Calculated properties

r²SCAN on HSE06 geometries gives a complex of a substitutional gold impurity and the oxygen interstitial in diamond cubic silicon (charge 0, spin 1/2, about Cs symmetry, nucleus: Si with 4 Si at 2.36 Å, 3.83 Å from the atom with the most spin, mean of 2 alike) a site spin magnetisation (Voronoi-cell integration) of 0.034 electrons.
r²SCAN on HSE06 geometries gives a complex of a substitutional oxygen impurity at the carbon site and the hydrogen interstitial in 4H-silicon carbide (4H polytype, charge 0, spin 1/2, on the quasi-cubic site of C, about C1 symmetry, nucleus: Si with 4 C at 1.86 to 1.89 Å, 2.93 Å from the atom with the most spin) (remark: this charge is never the stable one) a site spin magnetisation (Voronoi-cell integration) of 0.027 electrons.
PBEsol on HSE06 geometries gives Fe on Si's site in beta-Si3N4 [P63/m] (charge -2, spin 2, about Cs symmetry, nucleus: Si with 4 N at 1.65 to 1.76 Å, 3.02 Å from the atom with the most spin, mean of 2 alike) a site spin magnetisation (Voronoi-cell integration) of 0.008 electrons.
HSE06 gives an oxygen vacancy in ferroelectric orthorhombic hafnium oxide (charge -1, spin 1/2, on the O site with 4 Hf at a mean 2.18 Å, about C1 symmetry, nucleus: Hf with 6 O at 2.04 to 2.23 Å, 3.38 Å from the atom with the most spin) (remark: the electron may be partly the host's own) a site spin magnetisation (Voronoi-cell integration) of 0.129 electrons, a net s-electron spin within the atom's projector augmented-wave sphere of 0.002 electrons, a p-projected spin magnetization within the atom's PAW sphere of 0.003 electrons and a d contribution to the site's PAW-sphere spin magnetisation of 0.072 electrons.
HSE06 gives C on Si's site next to N on O's site in α-quartz SiO2 [P3221] (charge 0, spin 1/2, about C1 symmetry, nucleus: Si with 3 O at 1.61 to 1.62 Å and 1 N at 1.74 Å, 1.74 Å from the atom with the most spin) a site spin magnetisation (Voronoi-cell integration) of 0.010 electrons, a net s-electron spin within the atom's projector augmented-wave sphere of -0.005 electrons, a p-projected spin magnetization within the atom's PAW sphere of -0.006 electrons and a d contribution to the site's PAW-sphere spin magnetisation of 0.007 electrons.